PET-OMAD-S+D3(BJ) (machine-learned potential) gives ordered MoS$_{0.6}$Se$_{1.4}$ in Cm, No. 8 a VRH shear modulus G of 46.42 GPa, an aggregate Young's modulus Y (VRH) of 114.8 GPa and a Poisson's ratio from the Hill-averaged bulk and shear moduli of 0.236.
hybrid DFT (HSE06) predicts that a Ni$_{Cu}$ center in YScCu$_2$O$_4$ (yttrium scandium copper oxide) in P$\bar{3}$m1, No. 164 (1-in-8 replacement) (remark: doubtful: it includes the strain energy of another functional's geometry) has an energy of substitution of -0.13 eV.
MACE-MPA-0 (machine-learned potential) gives intermetallic Mg$_5$La$_2$Sc in I4/mmm, No. 139 (remark: without LO-TO splitting) an ω$_{max}$(Γ) of 226 cm⁻¹.
hybrid DFT (HSE06) gives Ta$_2$Nb$_4$CN$_5$ in C2/m, No. 12 (remark: doubtful: it includes the strain energy of another functional's geometry) a ΔH$_f$ of -1.15 eV/atom.
DFT (r2SCAN) gives a nanosheet of Mo$_2$S$_2$SeTe in Pm, No. 6 (layer number N = 1) (remark: doubtful) an orientationally averaged effective hole mass (harmonic average) of 0.649 mₑ.
DFT (r2SCAN) gives intermetallic TiAl$_5$ in Cmmm, No. 65 a lattice parameter a of 3.937 Å, a b of 12.43 Å and a unit-cell edge length c of 3.868 Å.
DFT (r2SCAN) predicts that the (110) facet of SrSnO$_3$ (strontium tin oxide) in Cmcm, No. 63 (6.1 Å thin film) has a conduction band minimum below the vacuum level of 3.34 eV.
DFT (r2SCAN) gives intermetallic LaZnAl in Pnma, No. 62 a lattice parameter a of 7.772 Å, a b of 4.683 Å and a unit-cell edge length c of 7.594 Å.
v2-sregTM predicts that the (110) surface of PtGaGe in F-43m (10.5 Å film) has a work function of 4.76 eV.
BLYP gives P substituting for Si (site 4 of 7) in SnSi7 in Pmm2 (1 in 28) (remark: doubtful: it includes the strain energy of another functional's geometry) an energy of substitution of 0.48 eV.
PET-OMat-S (machine-learned potential) predicts that Si substituting for Ga (3-fold site) in Ba4SrInGa5 in P-6m2 (1 in 20) has an energy of substitution of 0.25 eV.
HSE06+D3(BJ) gives an As$_{S}$ center (site 4 of 4) in Ta$_2$NbWS$_8$ (tantalum niobium tungsten sulfide) in Pmm2, No. 25 (1-in-32 replacement) (remark: doubtful: it includes the strain energy of another functional's geometry) an energy of substitution of 2.56 eV.
hybrid DFT (HSE06) gives the (010) facet of intermetallic Pd$_2$Ni in Immm, No. 71 (9.2 Å thin film) a computed E$_{gap}$ of 0.00 eV.
DFT (LDA) predicts that intermetallic TaNb$_2$Al in P4/mmm, No. 123 has a near-Fermi-level density of states (DOS, window half-width ≈ 0.2 eV) of 0.667 states/eV per atom.
GAM gives the (010) facet of Sr$_3$Cu$_2$O$_5$ (strontium copper oxide) in Immm, No. 71 (3.9 Å thin film) (remark: doubtful: the gap is so narrow that the bands may be crossed or inverted) a computed min. direct gap of 0.302 eV.
DFT (r2SCAN) gives the (101) facet of intermetallic Zr$_4$TiZn in P4/mmm, No. 123 (6.0 Å thin film) a computed E$_{gap}$ of 0.00 eV.
PET-MAD-S 1.6 (machine-learned potential) predicts that a neutral Ga$_{i}$ center in intermetallic Ca$_2$ZnGa$_6$ in C2/m, No. 12 (36-atom supercell, referenced to the pure elements) has a formation energy E$_f$ of 0.69 eV.
vdW-DF2 gives a neutral Pt$_{Hf}$ center (site 1 of 2) in a sheet of Hf$_3$PtS$_8$ (hafnium platinum sulfide) (cell size N$_{atoms}$ = 36) a conduction band minimum below the vacuum level of 5.21 eV.
r2SCAN+D3(BJ) predicts that an Ag$_{Ir}$ center in Ti$_3$Ir$_2$Si$_3$ (titanium iridium silicide) in Cmcm, No. 63 (1-in-12 replacement) has a near-Fermi-level density of states (DOS, window half-width ≈ 0.4 eV) of 0.592 states/eV per atom.
DFT-PBEsol gives the (100) facet of TlSe-type TlS (3.8 Å thin film) a valence band maximum below the vacuum level of 5.45 eV.
HSE06+D3(BJ) predicts that a neutral Nb vacancy in NbWS4 in P1 (36-atom cell, from the pure elements) (remark: doubtful: it includes the strain energy of another functional's geometry) has a formation energy E$_f$ of 8.07 eV.
vdW-DF3-opt1 predicts that a Hf$_{Y}$ center in YNi$_5$B$_2$ (yttrium nickel boride) in Immm, No. 71 (1-in-4 replacement) has an energy of substitution of -0.03 eV.
DFT (r2SCAN) predicts that a neutral Mo$_{Al}$ center in ordered W$_{0.5}$Mo$_{2.5}$Al in P$\bar{4}$m2, No. 115 (cell size N$_{atoms}$ = 32) has a near-Fermi-level density of states (DOS, window half-width ≈ 0.4 eV) of 0.498 states/eV per atom.
DFT (r2SCAN) gives the (110) surface of TaCoCuAl in P4mm (4.0 Å film) a specific surface energy of 2.04 J/m².